Pd₁₁Tl₅ (I4/mmm, No. 139)
functional: r2SCAN
E_f: -0.24 eV/atom

TlCu₅Se₃ (P2₁/m, No. 11)
functional: r2SCAN
E_f: -0.21 eV/atom

Pb2CdF6 (P21/c)
functional: r2SCAN
E_f: -2.51 eV/atom

SnSi₃₇ (R3, No. 146)
functional: r2SCAN
E_f: 0.01 eV/atom

matlockite-type PbBrF
functional: r2SCAN
E_f: -1.86 eV/atom

SrTbAl₄ (Imm2, No. 44)
functional: r2SCAN
E_f: -0.35 eV/atom

alpha-NaFeO2-type SrHfN₂
functional: r2SCAN
E_f: -1.60 eV/atom

BaRhIn3 (Pm-3m)
functional: r2SCAN
E_f: -0.52 eV/atom